Simulation summary

[DFT-r2SCAN] Co3In2S2 (R-3m): ⟨ωph⟩ = 207 cm-1, TD derived from the average phonon frequency = 397 K, maximum phonon gap width Δω_max = 19 cm-1, ZPVE = 38.5 meV atom⁻¹, constant-volume specific heat capacity at 298 K = 0.336 J/(g K)
[r2SCAN+U] Co2O5P (#141): Co-projected ⟨ωph⟩ = 227 cm-1, P-projected ⟨ωph⟩ = 635 cm-1, O-projected ⟨ωph⟩ = 475 cm-1
[DFT-r2SCAN] α-triberyllium dinitride: Be-projected ⟨ωph⟩ = 637 cm-1, N-projected ⟨ωph⟩ = 632 cm-1
[DFT-r2SCAN] InGaAl2O6 (C2/c): In-projected ⟨ωph⟩ = 153 cm-1, Ga-projected ⟨ωph⟩ = 248 cm-1, Al-projected ⟨ωph⟩ = 458 cm-1, O-projected ⟨ωph⟩ = 490 cm-1
[DFT-r2SCAN] RuNa3H7 (#136): Na-projected ⟨ωph⟩ = 152 cm-1, Ru-projected ⟨ωph⟩ = 176 cm-1, H-projected ⟨ωph⟩ = 1068 cm-1
[r2SCAN+rVV10] ordered MgSe0.75S0.25 (#31): Mg-projected ⟨ωph⟩ = 252 cm-1, Se-projected ⟨ωph⟩ = 136 cm-1, S-projected ⟨ωph⟩ = 236 cm-1
[DFT-r2SCAN] ZrMn2 (P63/mmc): Zr-projected ⟨ωph⟩ = 155 cm-1, Mn-projected ⟨ωph⟩ = 192 cm-1
[DFT-r2SCAN] IrSc3O6 (#148): Sc-projected ⟨ωph⟩ = 283 cm-1, Ir-projected ⟨ωph⟩ = 176 cm-1, O-projected ⟨ωph⟩ = 449 cm-1
[DFT-r2SCAN] K3MnCrO8 (R3m): K-projected ⟨ωph⟩ = 120 cm-1, Mn-projected ⟨ωph⟩ = 443 cm-1, Cr-projected ⟨ωph⟩ = 442 cm-1, O-projected ⟨ωph⟩ = 421 cm-1
[DFT-r2SCAN] Sc3S (#63): Sc-projected ⟨ωph⟩ = 191 cm-1, S-projected ⟨ωph⟩ = 225 cm-1
[DFT-r2SCAN] TaLi2O3 (#70): Li-projected ⟨ωph⟩ = 327 cm-1, Ta-projected ⟨ωph⟩ = 183 cm-1, O-projected ⟨ωph⟩ = 439 cm-1
[DFT-r2SCAN] SrAs2O6 (#162): Sr-projected ⟨ωph⟩ = 134 cm-1, As-projected ⟨ωph⟩ = 320 cm-1, O-projected ⟨ωph⟩ = 505 cm-1
[r2SCAN+rVV10] Cu2MnGaTe4 (I-42m): Cu-projected ⟨ωph⟩ = 134 cm-1, Mn-projected ⟨ωph⟩ = 166 cm-1, Ga-projected ⟨ωph⟩ = 156 cm-1, Te-projected ⟨ωph⟩ = 112 cm-1
[r2SCAN+rVV10] β-K2Te2 (P63/mmc): K-projected ⟨ωph⟩ = 106 cm-1, Te-projected ⟨ωph⟩ = 75 cm-1
[DFT-r2SCAN] Sr4LaO(BO3)3 (Cm): Sr-projected ⟨ωph⟩ = 141 cm-1, La-projected ⟨ωph⟩ = 130 cm-1, B-projected ⟨ωph⟩ = 889 cm-1, O-projected ⟨ωph⟩ = 436 cm-1
[DFT-r2SCAN] Ag6SbAsS6 (#146): Ag-projected ⟨ωph⟩ = 65 cm-1, Sb-projected ⟨ωph⟩ = 116 cm-1, As-projected ⟨ωph⟩ = 162 cm-1, S-projected ⟨ωph⟩ = 236 cm-1
[r2SCAN+rVV10] TaSe3 (tantalum triselenide) (#11): Ta-projected ⟨ωph⟩ = 141 cm-1, Se-projected ⟨ωph⟩ = 165 cm-1
[DFT-r2SCAN] Ti4C3N (R-3m): Ti-projected ⟨ωph⟩ = 296 cm-1, C-projected ⟨ωph⟩ = 608 cm-1, N-projected ⟨ωph⟩ = 498 cm-1
[r2SCAN+rVV10] PtS2 (platinum(IV) sulfide) (#186): Pt-projected ⟨ωph⟩ = 156 cm-1, S-projected ⟨ωph⟩ = 302 cm-1
[DFT-r2SCAN] Mn2Ga5 (P4/mbm): Mn-projected ⟨ωph⟩ = 190 cm-1, Ga-projected ⟨ωph⟩ = 149 cm-1
[DFT-r2SCAN] ordered Mg0.25Zn0.75F2 (#8): Mg-projected ⟨ωph⟩ = 344 cm-1, Zn-projected ⟨ωph⟩ = 191 cm-1, F-projected ⟨ωph⟩ = 283 cm-1
[DFT-r2SCAN] Mg2GeS4 (Pnma): Mg-projected ⟨ωph⟩ = 221 cm-1, Ge-projected ⟨ωph⟩ = 215 cm-1, S-projected ⟨ωph⟩ = 249 cm-1
[DFT-r2SCAN] RhCuF6 (#148): Cu-projected ⟨ωph⟩ = 243 cm-1, Rh-projected ⟨ωph⟩ = 267 cm-1, F-projected ⟨ωph⟩ = 326 cm-1
[DFT-r2SCAN] TiCs2Ge3O9 (#176): Cs-projected ⟨ωph⟩ = 69 cm-1, Ti-projected ⟨ωph⟩ = 307 cm-1, Ge-projected ⟨ωph⟩ = 298 cm-1, O-projected ⟨ωph⟩ = 444 cm-1